formula  symmetry  system  functional  remark  result
Si3CGe2  P3m1, trigonal  substitutional B impurity at the C site (B_{C}), +2.25% biaxial strain in the (0001) plane (indexed on the ordered cell), 1 in 4  DFT (PBEsol)  -  density of states within about 0.4 eV of the Fermi level 0.127 states/eV per atom
vanadium(IV) sulfide  -  substitutional Hf impurity at the vanadium site (Hf_{V}) in a sheet, on 1 of 12 sublattice sites  DFT (r2SCAN)  -  density of states within about 0.4 eV of the Fermi level 0.396 states/eV per atom; spin polarisation near the Fermi level 19.33 %; largest spin moment on one atom 0.811 μB
NbMo2  Fmmm, orthorhombic  substitutional Ta impurity at the Nb site (Ta_{Nb}), 12.5% Ta-doped  DFT (PBE)  -  density of states within about 0.4 eV of the Fermi level 0.584 states/eV per atom
MnB2  P6/mmm  Cr substituting for Mn, 1 in 8  DFT (PBE)  -  density of states within about 0.4 eV of the Fermi level 0.283 states/eV per atom; spin polarisation near the Fermi level -14.46 %; net spin moment of the cell 0.393 μB; largest spin moment on one atom 2.246 μB
PtRuPd2Ni2Si3  Amm2  -  DFT (PBE)  -  density of states within about 0.4 eV of the Fermi level 0.457 states/eV per atom
Mg2PtAg  P4/mmm, tetragonal  neutral Mg vacancy defect (v_{Mg}), calculated in a cell of 32 atoms  WC  -  density of states within about 0.4 eV of the Fermi level 0.315 states/eV per atom
NiAs-type zirconium monotelluride  P6_3/mmc, hexagonal  (11-20) facet, 7.5 Å thick  DFT (PBE)  -  density of states within about 0.4 eV of the Fermi level 0.688 states/eV per atom
WMoN2  P3m1, trigonal  substitutional Mn impurity at the Mo site (Mn_{Mo}), 25% Mn-doped  DFT (PBEsol)  doubtful  density of states within about 0.4 eV of the Fermi level 0.544 states/eV per atom
PdTeSe  P3m1, trigonal  -  DFT (LDA)  -  density of states within about 0.4 eV of the Fermi level 0.435 states/eV per atom
TaNb2CN2  Immm  neutral Ta-on-Nb antisite, 30-atom cell  DFT (PBE)  doubtful: the cells may differ in a second way, such as a distortion that only some of them made, so their differences needn't come from the stated change  density of states within about 0.4 eV of the Fermi level 0.403 states/eV per atom
YCo3B2  P6/mmm, hexagonal  neutral Co antisite on the B site (Co_{B}), calculated in a cell of 36 atoms  SCAN  -  density of states within about 0.4 eV of the Fermi level 0.526 states/eV per atom; spin polarisation near the Fermi level -27.44 %; net spin moment of the cell 7.383 μB; largest spin moment on one atom 1.985 μB
WTi3C4  R-3m  Zr substituting for Ti (site 2 of 2), 1 in 12  DFT (r2SCAN)  -  density of states within about 0.4 eV of the Fermi level 0.257 states/eV per atom
HfTiSi4  Amm2, orthorhombic  substitutional Ga impurity at the Si site (Ga_{Si}) (site 3 of 4), 5% Ga-doped  DFT (PBEsol)  -  density of states within about 0.4 eV of the Fermi level 0.256 states/eV per atom
Ti3NiSi4  Pm, monoclinic  neutral native Ti interstitial (Ti_{i}), calculated in a cell of 32 atoms  DFT (r2SCAN)  doubtful: the average over energy may be far from the value at the Fermi level itself, and can even change the other way  density of states within about 0.4 eV of the Fermi level 0.489 states/eV per atom
Ti2CN  Amm2, orthorhombic  neutral C vacancy defect (v_{C}) (site 2 of 3), calculated in a cell of 24 atoms  DFT (PBEsol)  -  density of states within about 0.4 eV of the Fermi level 0.316 states/eV per atom
Zr2RuC  P6_3/mmc, hexagonal  neutral native Zr interstitial (Zr_{i}), calculated in a cell of 32 atoms  DFT (PBEsol)  -  density of states within about 0.4 eV of the Fermi level 0.631 states/eV per atom
Re3MoO12  P4/mmm, tetragonal  neutral O vacancy defect (v_{O}) (site 4 of 4), calculated in a cell of 32 atoms  DFT (PBEsol)  -  density of states within about 0.4 eV of the Fermi level 0.269 states/eV per atom
NiIn2  Fm-3m, cubic  neutral H interstitial (H_{i}), calculated in a cell of 24 atoms  DFT (r2SCAN)  -  density of states within about 0.4 eV of the Fermi level 0.423 states/eV per atom
NbWS2Se2  Pmm2, orthorhombic  -  PBE+rVV10L  doubtful  density of states within about 0.4 eV of the Fermi level 0.447 states/eV per atom
MnCo2  P-3m1, trigonal  -  DFT (LDA)  -  density of states within about 0.4 eV of the Fermi level 1.516 states/eV per atom
Li3Pb  Fm-3m, cubic  -  PW91  -  density of states within about 0.4 eV of the Fermi level 0.311 states/eV per atom
YRu2Si2  I4/mmm, tetragonal  substitutional Zr impurity at the Y site (Zr_{Y}), on 1 of 5 sublattice sites  DFT (r2SCAN)  -  density of states within about 0.4 eV of the Fermi level 0.450 states/eV per atom
Fe3Pt4Ni5  P2/m, monoclinic  neutral Fe antisite on the Ni site (Fe_{Ni}) (next to 4 Fe, 6 Ni and 2 Pt), calculated in a cell of 24 atoms  BLYP  -  density of states within about 0.4 eV of the Fermi level 0.848 states/eV per atom; spin polarisation near the Fermi level -49.19 %; net spin moment of the cell 29.87 μB; largest spin moment on one atom 3.080 μB
B2 CoFe  Pm-3m  -  WC  doubtful  density of states within about 0.4 eV of the Fermi level 0.657 states/eV per atom; spin polarisation near the Fermi level -55.31 %
HfZr3CN3  P3m1  O substituting for N (next to 1 C, 3 Hf, 1 N and 3 Zr), 8.33% O  DFT (r2SCAN)  -  density of states within about 0.4 eV of the Fermi level 0.231 states/eV per atom
aluminium antimonide  Cmcm, orthorhombic  -  DFT (PBEsol)  -  density of states within about 0.4 eV of the Fermi level 0.373 states/eV per atom
TaNbAl6  Cmmm, orthorhombic  substitutional Zr impurity at the Nb site (Zr_{Nb}), -0.75% (010) epitaxial strain ({001} in tetragonal indexing), dopant fraction 1/4  DFT (PBEsol)  -  density of states within about 0.4 eV of the Fermi level 0.195 states/eV per atom
ReMoWO9  P3m1, trigonal  -  DFT (r2SCAN)  -  density of states within about 0.4 eV of the Fermi level 0.141 states/eV per atom
Hf2TiIrSi4  Pm, monoclinic  -  DFT (PBEsol)  -  density of states within about 0.4 eV of the Fermi level 0.471 states/eV per atom
cubic BaMoO3  -  -  DFT (PBEsol)  -  density of states within about 0.4 eV of the Fermi level 0.365 states/eV per atom
monostrontium ruthenate  Imma, orthorhombic  substitutional N impurity at the O site (N_{O}) (5-fold site), on 1 of 18 sublattice sites  DFT (r2SCAN)  -  density of states within about 0.4 eV of the Fermi level 0.293 states/eV per atom; spin polarisation near the Fermi level -74.58 %; net spin moment of the cell 9 μB; largest spin moment on one atom 1.151 μB
GeSi4C4Sn  P3m1, trigonal  substitutional N impurity at the C site (N_{C}) (site 1 of 4), on 1 of 12 sublattice sites  DFT (PBEsol)  -  density of states within about 0.4 eV of the Fermi level 0.183 states/eV per atom